{"compound": "Hg2Zn3Se2STe2", "space_group": "No. 1", "system": "P1 chemical order, 59% hetero-pairs", "method": "PBEsol+D3(BJ)", "computed band gap [eV]": 0.18}